r2SCAN+U predicts that SrCoSeO6 in C2 has a volume per atom of 12.3 Å³/atom.